Simulation summary

Crystal, Symmetry, Case, Functional, Remark, Result
bare Mo(110), -, "C atom (in C2H5; bonded to 2 H and C, and to 3 Mo of the surface) of the adsorbed product of the step ZnEt2 → ZnEt* + Et*, coverage 0.89 per nm²", RPBE ΔSCF on r2SCAN+rVV10 geometries, "its lab check passed, but had no case like this; the product may have lower forms", "binding energy of the C 1s photoemission line (zero at the Fermi level, calibrated using one measured line) 284.61 eV"
amorphous SiO2 with 4.1 Si-CH3 per nm², -, "C atom (in C4H8O; bonded to 2 H and 2 C; one of 2 alike) of reacted butanal (turned into C5H11O (with CH3 from the slab, on Si)), coverage 0.69 per nm²", HSE06 ΔSCF on r2SCAN+rVV10 geometries, "not checked against measurements; one small patch, and a learned potential made the glass; other products may be lower", "core-level C 1s binding-energy shift (relative to C bonded to 2 H and 2 C in gaseous butanal, 1.50 and 1.52 Å from its heavy neighbours) -1.76 eV"
rutile tin(IV) oxide, "P42/mnm, #136", "substitutional vanadium on the Sn site, charge +1, atom: Sn with 6 O at 2.03 to 2.15 Å, 3.2 Å from the defect", r2SCAN meta-GGA, -, QTAIM atomic charge of Sn in the ground state 2.56 e; defect-induced change in the Bader charge on tin -0.02 e
m-zirconium(IV) oxide, -, "Va_O–Va_O complex, charge +1, spin 1/2, on the O site with 4 Zr at a mean 2.21 Å and the O site with 3 Zr at a mean 2.09 Å, about C1 symmetry, nucleus: Zr with 6 O at 2.03 to 2.26 Å, with the most spin", r2SCAN on HSE06 geometries, "hardly checked against measurements for such a metal; much of the isotropic part may be the PAW potential's error; the isotropic part is numerically unsure by about 3 MHz; the orbital term is left out, and may be large; the isotropic part lacks core polarization; in a test radical the isotropic part was over 25% off the all-electron value", isotropic component of the ⁹¹Zr hyperfine tensor -68.6 MHz
surface reaction Si3H8_ad → SiH3SiHSiH3_ad + H_ad on Si-terminated MoSi2(112) (tetragonal phase) in the presence of 12.1 coadsorbed O per nm², -, slab area 1.24 × 10⁻¹⁴ cm² per cell, rev-vdW-DF2, this method missed its lab check on clean surfaces' barriers; the layer has a lower arrangement that the search missed; the surface itself rearranges; may include a further rebuilding of the surface; it binds differently on the clean surface, "change in apparent activation energy relative to the clean surface, both measured from the gas phase 0.63 eV"
"amorphous multicomponent oxide with In, Ga and Zn cations in a mole ratio of 2:3:1", -, "In atom (neighbours O at 2.09, 2.10, 2.10 and 2.25 Å; nearest metal Ga at 3.21 Å; 2.03 Å from the defect) with the most spin in its sphere at an O vacancy holding one H (charge 0; as H on metal; the missing O was bonded to 2 In, 1 Ga and 1 Zn; nearest metals In at 1.9 Å, In at 2.0 Å, In at 2.6 Å, In at 2.8 Å and Ga at 3.4 Å)", r2SCAN meta-GGA, not checked against measurements; a learned potential made the glass; this method's Ga and In couplings were 30 to 70% too small in two measured radicals; the isotropic part lacks core polarization; this form is never the stable one in HSE06, ¹¹⁵In isotropic hyperfine coupling constant 2015 MHz; smallest-magnitude eigenvalue of the In-115 hyperfine matrix 1966 MHz; intermediate-magnitude principal value of the ¹¹⁵In hyperfine tensor 1972 MHz; strongest principal hyperfine coupling to the indium-115 nucleus 2107 MHz
clean Cu(111) surface, -, "N atom (bonded to 2 C, and to Cu of the surface) of intact adsorbed pyridine, surface concentration Γ = 1.14 nm⁻²", RPBE ΔSCF on r2SCAN+rVV10 geometries, not checked against measurements, "core-level N 1s binding-energy shift (relative to N bonded to 2 C in gaseous pyridine, after adding the adsorbate-free surface's work function) -0.77 eV"
HfO2/SiO2 on s-Si0.75Ge0.25(001) (pseudomorphic to Si), -, "Si atom (bonded to 1 O at 1.66 Å, 1 Si at 2.32 Å and 1 Ge at 2.35 Å; 0.0 Å from the defect's centre; 0.6 Å into the Si0.75Ge0.25 from the Si0.75Ge0.25/SiO2 interface at the channel's upper face) at a Si dangling bond (backed by one Ge, one O and one Si) (charge 0; spin moment 1 μB; 0.6 Å into the Si0.75Ge0.25 from the Si0.75Ge0.25/SiO2 interface at the channel's upper face) in a stack", HSE06 hybrid DFT, one small model of the interface; the alloy is an ordered stand-in, ground-state intrinsic atomic orbital charge q_IAO of Si 0.54 e
GaN, P63mc, "ordered alloy with Al on 1 of 4 Ga sites, wurtzite structure, neutral Ga3AlN4 cell of symmetry P3m1, Al fills whole (0001) planes, in shear on (10-10) along [-12-10], other stresses relaxed", HSE06 on r2SCAN geometries, on a coarse k-mesh that may miss the band edges, E_LUMO − E_HOMO at the r²SCAN σ_max (0 in case of carrier doping by the impurity) 2.78 eV
"near-interface regular oxygen atom, a-Al2O3 on a-InGaZn4O7", -, "1.9 Å into the amorphous Al2O3 from interface 1, total charge +1, reaction: O-H → H on another O, sought towards the channel's middle", HSE06 + transition-state theory with a kT/h prefactor, one path at one site in one model; the products have a lower arrangement; not checked against measurements, log10 of the ZPE-corrected reverse rate constant in s⁻¹ at 125 °C 5.8; log10 of the ZPE-corrected reverse rate constant in s⁻¹ at 400 °C 8.9
the reaction SiF3CH3* → CH3* + SiF3* on Si-terminated NiSi2(111), -, -, harmonic transition-state theory on RPBE//rev-vdW-DF2, -, "log10(k_rev/s⁻¹) at 300 °C, per site at unit coverages -8.5; log₁₀ of the surface reaction probability per collision from the gas phase at 300 °C -23.3"
pristine monoclinic HfO2(-111), -, "F atom (in F5Mo; bonded to Mo, and to Hf of the surface; one of 2 alike) of the adsorbed product of the step MoF6 → MoF5* + F*, surface concentration Γ = 0.76 nm⁻²", r2SCAN ΔSCF on r2SCAN+rVV10 geometries, not checked against measurements; the product may have lower forms, F 1s XPS chemical shift referenced to the F atom bonded to Mo in the free MoF6 molecule -2.92 eV; initial-state F 1s chemical shift referenced to Mo-bonded F in the free MoF6 molecule -1.93 eV; final-state relaxation contribution to the F 1s chemical shift from fluorine bonded to molybdenum in the free MoF6 molecule -0.99 eV